Calculated properties

When a surface Ni atom (bonded to 6 Si, and to Zn of the adsorbate; 1.4 Å below the adsorbate-free surface's top heavy atom) beside reacted ZnEt2 (split into C2H5Zn (on Ni and Si) and C2H5 (on Si)) on clean NiSi(010) surface (indexed in Pnma with b as the shortest axis) (adsorbed at a surface density of 0.44 × 10¹⁴ per cm²) is calculated with PBEsol ΔSCF on r²SCAN+rVV10 geometries (remark: its lab check passed, but had no case like this; the thin slab distorts; the surface is metastable, as it has a lower form; other products may be lower), the XPS chemical shift of Ni 2p3/2 from the substrate component is -0.28 eV.